Calculated properties

- N on O's site with added H near the interface of amorphous Al2O3 on amorphous InGaZnO4, 2.7 Å into the amorphous Al2O3 from interface 1: r2SCAN meta-GGA (remark: one site in one model; includes a wider rearrangement of the stack; an unsure charge correction; the passivant doesn't stay bonded at the defect; its depth differs with its charge; not checked against measurements) H binding energy relative to interstitial H 5.2 Å into a-Al2O3, positive if bound, EF at the VBM of a-InGaZnO4 -0.07 eV